{"formula": "CH4 on hydroxylated MgO(111) bearing 13.1 bridging OH groups per nm²", "case": "coverage 1.09 per nm², intact", "xc": "r2SCAN+rVV10", "min. nonbonded d(C···H), C in adsorbate, H in surface [Å]": 2.80, "largest adsorption-induced change in C-H bond length [Å]": 0.002}